formula & case & method & result \\
\hline
the third transition state in the aqueous cleavage of the Si-N bond of Si(NH2)2(OH)-NHSiH3 (a cluster model of silicon nitride) by H3PO4 & 3 further explicit waters, etchant at 1 mol/L, associative path; at this point: Si-O forms & ωB97M-V/SMD//B3LYP-D4 & Si–N(leaving group) Wiberg bond index 0.68; intrinsic atomic orbital (IAO) charge on the Si center 1.75 e; leaving N atom charge (IAO) -1.18 e; Si-O Wiberg bond order (forming bond) 0.23 \\
TS3 for Si–N cleavage in Si(NHSiH3)2(NH2)-NHSiH3 (Si3N4 cluster model) by H2PO4⁻ in water & 3 further explicit waters, etchant at 1 mol/L, associative path; at this point: Si-N breaks & ωB97M-V/SMD//B3LYP-D4 & Si–N(leaving group) Wiberg bond index 0.17; intrinsic atomic orbital (IAO) charge on the Si center 1.77 e; leaving N atom charge (IAO) -0.99 e \\
first intermediate in the aqueous cleavage of the Si-N bond of Si(OSiH3)3-NHSiH3 (a cluster model of silicon oxynitride) by HO2⁻ (keeping its O-O bond) & 3 further explicit waters, etchant at 1 mol/L, associative path; at this point: adduct & ωB97M-V/SMD//B3LYP-D4 & Si–N(leaving group) Wiberg bond index 0.77; intrinsic atomic orbital (IAO) charge on the Si center 1.79 e; leaving N atom charge (IAO) -1.17 e \\
third transition state in the aqueous cleavage of the Si-N bond of Si(NH2)2(OH)-N(SiH3)2 (a cluster model of silicon nitride) by HF2⁻ with NH4⁺ & 3 further explicit waters, etchant at 1 mol/L, its parts already together, associative path; at this point: Si-F forms & ωB97M-V/SMD//B3LYP-D4 & Si–N(leaving group) Wiberg bond index 0.72; intrinsic atomic orbital (IAO) charge on the Si center 1.84 e; leaving N atom charge (IAO) -1.33 e; Si-F Wiberg bond order (forming bond) 0.08 \\
the second transition state in the aqueous cleavage of the Si-N bond of Si(NH2)F2-N(SiH3)2 (a cluster model of silicon nitride) by H2F3⁻ & 3 further explicit waters, etchant at 1 mol/L, associative path; at this point: 2 H transfers & ωB97M-V/SMD//B3LYP-D4 & Si–N(leaving group) Wiberg bond index 0.72; intrinsic atomic orbital (IAO) charge on the Si center 1.92 e; leaving N atom charge (IAO) -1.33 e \\
the third transition state in the aqueous cleavage of the Si-N bond of SiF3-NHSiH3 (a cluster model of silicon nitride) by HF2⁻ & 6 further explicit waters, etchant at 1 mol/L, associative path; at this point: 2 H transfers & ωB97M-V/SMD//B3LYP-D4 & Si–N(leaving group) Wiberg bond index 0.62; intrinsic atomic orbital (IAO) charge on the Si center 1.97 e; leaving N atom charge (IAO) -1.08 e \\
TS3 for Si–N cleavage in Si(NH2)3-NH2 (Si3N4 cluster model) by OH⁻ in water & 2 further explicit waters, etchant at 1 mol/L, associative path; at this point: Si-N breaks & ωB97M-V/SMD//B3LYP-D4 & Si–N(leaving group) Wiberg bond index 0.13; intrinsic atomic orbital (IAO) charge on the Si center 1.78 e; leaving N atom charge (IAO) -0.86 e \\
fifth transition state in the aqueous cleavage of the Si-N bond of Si(NH2)2F-NHSiH3 (a cluster model of silicon nitride) by HF2⁻ with NH4⁺ & 3 further explicit waters, etchant at 1 mol/L, its parts already together, associative path; at this point: H transfer & ωB97M-V/SMD//B3LYP-D4 & Si–N(leaving group) Wiberg bond index 0.53 \\
fourth transition state in the aqueous cleavage of the Si-N bond of Si(NH2)3-NH2 (a cluster model of silicon nitride) by acid hydrolysis with H3O⁺ & 6 further explicit waters, etchant at 1 mol/L, associative path; at this point: Si-N breaks & ωB97M-V/SMD//B3LYP-D4 & Si–N(leaving group) Wiberg bond index 0.06; intrinsic atomic orbital (IAO) charge on the Si center 1.81 e; leaving N atom charge (IAO) -0.86 e \\
intermediate no. 3 in the hydrolytic cleavage, with H3PO4 assistance, of the Si-N bond of Si(OH)3-NHSi(NH2)3, a silicon-nitride cluster model, in water & 3 further explicit waters, etchant at 1 mol/L, associative path; at this point: adduct & ωB97M-V/SMD//B3LYP-D4 & Si–N(leaving group) Wiberg bond index 0.36; intrinsic atomic orbital (IAO) charge on the Si center 1.86 e; leaving N atom charge (IAO) -0.95 e \\
the fourth transition state in the aqueous cleavage of the Si-N bond of Si(NH2)F2-N(SiH3)2 (a cluster model of silicon nitride) by two HF & 3 further explicit waters, etchant at 1 mol/L, its parts already together, associative path; at this point: Si-N breaks & ωB97M-V/SMD//B3LYP-D4 & Si–N(leaving group) Wiberg bond index 0.04; intrinsic atomic orbital (IAO) charge on the Si center 2.05 e; leaving N atom charge (IAO) -1.19 e \\
Si(CH3)2(NH2)-NHSiH3 cluster (model of SiCN) at the intermediate of its aqueous Si-N bond cleavage by water & 3 further explicit waters, in pure water, associative path; at this point: adduct & ωB97M-V/SMD//B3LYP-D4 & Si–N(leaving group) Wiberg bond index 0.74; intrinsic atomic orbital (IAO) charge on the Si center 1.60 e; leaving N atom charge (IAO) -1.15 e; WBI(Si–O, new bond) 0.57 \\